First-principles data

Q: What does WC give for Ag2KRbTe2(11-20) (P-3m1, no. 164) (11.8 Å thick film) (remark: doubtful: it includes the strain energy of another functional's geometry)?
A: The surface energy per unit area is 0.41 J/m².

Task: estimate the HSE12s result for W3Zr3N4(100) (C2, no. 5) (7.8 Å thick film) (remark: doubtful: it includes the strain energy of another functional's geometry).
Answer: surface energy per unit area 2.10 J/m²

Q: What does r2SCAN+rVV10 give for ordered LaTe0.75S0.25(11-20) (R-3m, no. 166) (4.4 Å thick film) (remark: doubtful: it includes the strain energy of another functional's geometry)?
A: The surface energy per unit area is 0.93 J/m².

Q: What does MACE-MPA-0 (machine-learned potential) give for BiSnAuNi(11-20) (P3m1, no. 156) (6.3 Å thick film)?
A: The surface energy per unit area is 0.65 J/m².

Task: estimate the HSE12s result for Cu5Mo(110) (P4/mmm, no. 123) (9.0 Å thick film) (remark: doubtful: it includes the strain energy of another functional's geometry).
Answer: surface energy per unit area 1.66 J/m²

Q: What does r2SCAN give for the (010) surface of Sb4SeTe5 (Imm2) (12.3 Å film) (remark: doubtful: it includes the strain energy of another functional's geometry)?
A: The surface energy per unit area is -0.17 J/m².

Q: What does r2SCAN give for Al2ZnPt3Zr3(010) (Amm2, no. 38) (6.1 Å thick film)?
A: The surface energy per unit area is 2.16 J/m².

Task: estimate the LDA result for InCoIrHf(110) (F-43m, no. 216) (9.0 Å thick film) (remark: doubtful: it includes the strain energy of another functional's geometry).
Answer: surface energy per unit area 1.88 J/m²

Q: What does PET-OMat-S (machine-learned potential) give for AgAuZr6(100) (I4/mmm, no. 139) (6.7 Å thick film)?
A: The surface energy per unit area is 1.47 J/m².

Task: estimate the r2SCAN+rVV10 result for NiHfSi(10-11) (R-3m, no. 166) (7.0 Å thick film).
Answer: surface energy per unit area 2.34 J/m²

Q: What does r2SCAN+rVV10 give for the (100) surface of TiCoSn (Pnma) (12.4 Å film)?
A: The surface energy per unit area is 1.91 J/m².

Q: What does MEAM (force field) give for Fe5Mn3(11-20) (R-3m, no. 166) (6.1 Å thick film)?
A: The surface energy per unit area is 2.03 J/m².